Simulation summary

monoclinic Li4 O5 Se1 [C2/c, No. 15], S$_\text{Se}$ center, 1 out of 4
functional: DFT-HSE06
calculated largest eigenvalue gap in the neighborhood of the Fermi level: 4.627 eV
calculated E$_{gap}$ (HOMO-LUMO): 4.627 eV